Simulation summary

planar-constrained hexagonal h-GaN with 33.3% of the cations replaced by Gd, pinned to the wurtzite polymorph's (0001) surface mesh, biaxial in-plane strain of +1%, cation disorder from a single Ga32Gd16N48 SQS by r2SCAN+rVV10 (remark: not checked against measurements) -> relative energy (wurtzite film = 0) 317.3 meV per formula unit
layered hexagonal (held flat) AlN with Zn on 16.7% of the cation sites and Zr on 16.7% of the cation sites, clamped to the wurtzite phase's (0001) plane at +2% biaxial strain, one quasi-random Al32Zn8Zr8N48 cell by PBEsol (remark: not checked against measurements) -> relative energy (wurtzite film = 0) 167.2 meV per formula unit
layered hexagonal (held flat) AlN with Si on 6.25% of the cation sites and compensating vacancies on 2.08% of the cation sites, clamped to the wurtzite phase's (0001) plane at +2% biaxial strain, one quasi-random Al44Si3N48 cell by PBEsol (remark: not checked against measurements) -> relative energy (wurtzite film = 0) 237.5 meV per formula unit
planar-constrained hexagonal h-ZnO with 25% of the cations replaced by Be, pinned to the wurtzite polymorph's (0001) surface mesh, biaxial in-plane strain of 0%, cation disorder from a single Zn36Be12O48 SQS by PBEsol (remark: not checked against measurements) -> relative energy (wurtzite film = 0) 231.3 meV per formula unit
layered hexagonal (held flat) AlN with Y on 8.33% of the cation sites, clamped to the wurtzite phase's (0001) plane at +1% biaxial strain, one quasi-random Al44Y4N48 cell by LDA (remark: not checked against measurements) -> relative energy (wurtzite film = 0) 302.1 meV per formula unit